ZrSiC<sub>2</sub> in P3m1, P3m1 site ordering, fraction of unlike pairs = 25% | DFT-PBE | energy relative to the P63mc order -64.94 meV/atom
GaAl<sub>2</sub>N<sub>3</sub> in P3m1, P3m1 site ordering, fraction of unlike pairs = 17% | rSCAN (remark: doubtful: it includes the strain energy of another functional's geometry) | energy relative to the P63mc order -0.549 meV/atom
Zn2SSe in P3m1, P3m1 order with 38% unlike pairs | DFT-PBEsol (remark: doubtful: it includes the strain energy of another functional's geometry) | energy relative to the P63mc order -0.030 meV/atom
MgCdSe2 in P3m1, P3m1 order with 25% unlike pairs | DFT-PBEsol (remark: doubtful: it includes the strain energy of another functional's geometry) | energy relative to the P63mc order 2.425 meV/atom
HgMgSe2 in P3m1, P3m1 order with 25% unlike pairs | MS2 (remark: doubtful: it includes the strain energy of another functional's geometry) | energy relative to the P63mc order -2.003 meV/atom
InNbC<sub>2</sub> in P3m1, P3m1 site ordering, fraction of unlike pairs = 12% | DFT-PBE (remark: doubtful: it includes the strain energy of another functional's geometry) | energy relative to the P63mc order 71.18 meV/atom
Ga<sub>2</sub>AlN<sub>3</sub> in P3m1, P3m1 site ordering, fraction of unlike pairs = 33% | PW91 (remark: doubtful: it includes the strain energy of another functional's geometry) | energy relative to the P63mc order -0.049 meV/atom